Calculations on the reaction NiCp2(g) + H2(g) → Ni(s) + 2 CpH(g) with ωB97M-V with measured sublimation enthalpies (remark: this method missed its lab check) yield a ΔHr at 298 K of -0.78 eV. With a mean-field microkinetic model on rev-vdW-DF2 (worse than guessing on published processes), we obtain for thermally activated atomic layer deposition of Ir on iridium (111) from Ir(hexafluoroacetylacetonato)(CO)2, NH3 and H2 dosed in that order (doses: 10 Pa for 2 s then 100 Pa for 10 s then 100 Pa for 10 s, with 5 s purges, hfac: hexafluoroacetylacetonate) (remark: this model missed its lab check; the model has no sink for the precursor's carbon, so any that stays limits growth; the precursor may go on decomposing, so the real window may end far lower; the film may be impure) a T_min of the ALD window (scan range 50–400 °C) of 275 °C.